Simulation summary

RbIO4 in I41/a by r²SCAN => mass density 4.02 g/cc, energy above the lowest-energy combination of other phases 93 meV per atom, energy of cohesion 2.98 eV atom⁻¹ [experiment: density 3.918 g/cm³ (tetragonal H0_4)]
InAuTi6 in Pm-3 by r2SCAN+DMFT at 600 K with a fixed double counting, paramagnetic => DMFT-calculated electronic gap of the paramagnet 0.0 eV, mass enhancement m*/m from DFT+DMFT 1.21, Sommerfeld constant per formula unit calculated within DMFT 26.3 mJ/(mol K²), instantaneous local moment (DFT+DMFT) 1.631 μB, long-lived local magnetic moment (DMFT) 0.16 μB
OsNiO4 in Cmmm, temperature: 300 by Boltzmann equation in r2SCAN => average relative linewidth ⟨Γ/ω⟩ at room temperature from the r2SCAN phonon Boltzmann equation 1.07 %, proportion of κL due to wave-like phonon tunnelling at room temperature (Boltzmann equation, r2SCAN) 0.72 %
Pt3Co4 (105) surface in I4/mmm by r²SCAN => E_surf 1.98 J m⁻²
AlCo2Si (211) surface in Fm-3m by r²SCAN => E_surf 2.39 J m⁻²
CrZnF5 (110) surface in C2/c by r2SCAN+U (remark: perhaps lowered by a distortion) => E_surf 0.53 J m⁻²
CaZnSiO4·H2O in Cc by r2SCAN+rVV10 => formation enthalpy -2.33 eV atom⁻¹
Fe2KGeN in Cmcm by r²SCAN => elastic shear modulus 46 GPa, modulus of elasticity 112 GPa
CaLi2SiO4 in I-42m by HSE06 => theoretical minimum vertical gap between the valence and conduction bands 7.70 eV, mass density 2.95 g/cc, energy above the lowest-energy combination of other phases -9 meV per atom
Ge2MoO6 in C2/c by G₀W₀@HSE06 => minimum spin-conserving direct band gap (HSE06+G0W0) 2.67 eV, spin splitting of the conduction band edge (HSE06+G0W0) 0.71 eV, G₀W₀(HSE06) fundamental gap 2.66 eV, VBM spin splitting (G0W0, HSE06 starting point) 2.71 eV
PdMnO4 in P21/c by r2SCAN+U => V/N 9.8 A^3/atom
Bi2S6O21 in P-1 by r2SCAN+rVV10 => formation enthalpy -1.41 eV atom⁻¹